1. La2N3H3 (C2/m, #12), compare: mixture: RPBE Eg (RPBE) 2.34 eV
2. ScVFe2 (Fm-3m, #225), compare: elements: RPBE Eg (RPBE) 0.00 eV
3. MgZr2Nb2Al5 (R-3m, #166), compare: mixture: RPBE Eg (RPBE) 0.00 eV
4. Ta6W5Sn2 (P4/mmm), compare: mixture: RPBE Eg (RPBE) 0.00 eV
5. Ca5YGe3 (Imm2, #44), compare: mixture: RPBE Eg (RPBE) 0.00 eV
6. Mo3Pd25In4 (Fm-3m), compare: mixture: RPBE Eg (RPBE) 0.00 eV
7. Ba10Au3I17 (P21/m, #11), compare: mixture: RPBE Eg (RPBE) 2.06 eV
8. Hf(CN2)2 (P42/mnm, #136), compare: mixture: RPBE Eg (RPBE) 2.20 eV